Ba$_3$CoSb$_2$O$_9$ in P-3m1 / r2SCAN+U and PBEsol+U / ε$_∞$: 5.23 / ionic permittivity: 13.8 / optical index n: 2.29 / birefringence Δn: 0.032 / optical reflectivity at photon energies below E$_g$: 0.153 / electronic polarizability: 28.8 Å³ per formula unit
NaGeSbO5 in C2/c / DFT (r2SCAN) / minimum germanium–oxygen bond distance d$_{min}$: 1.75 angstrom / minimum antimony–oxygen bond distance d$_{min}$: 1.94 angstrom / minimum sodium–oxygen bond distance d$_{min}$: 2.27 angstrom
titanium(IV) sulfide in P6$_3$/mmc / r2SCAN+rVV10 (remark: has imaginary modes; without LO-TO splitting) / top zone-centre optical mode: 404 cm-1
TaO$_2$I in Cmcm, temperature: 600 K / r2SCAN+rVV10 / median mean free path of heat carriers: 16 nm / median group speed of heat-conducting phonon modes: 3.1 km/s / median phonon lifetime (heat-carrying modes): 3.7 ps
MnGaAlSe$_4$ in I-4, temperature: 300 K / r2SCAN+rVV10 / frequency at which the normalised accumulated lattice thermal conductivity for 100 nm crystallites reaches 50%: 49 cm-1 / frequency at which the normalised accumulated lattice thermal conductivity for 100 nm crystallites reaches 90%: 97 cm-1
defect chalcopyrite HgGa2Se4 in I-4 / r2SCAN+rVV10 / specific heat c$_v$ at 298 K: 0.253 J/g·K
Ca$_4$BiAsO in I4mm / r2SCAN + spin-orbit coupling / Seebeck coefficient at zero doping and 600 K with 1/τ(E) ∝ DOS(E): -227 μV/K / Seebeck coefficient at zero doping and 900 K with 1/τ(E) ∝ DOS(E): -169 μV/K
C$_2$HK$_5$N$_4$ in P4/ncc / r2SCAN+rVV10 / rms thermal displacement of H atoms parallel to c at 298 K: 0.178 angstrom / root-mean-square displacement of hydrogen perpendicular to the c axis at 298 K: 0.196 angstrom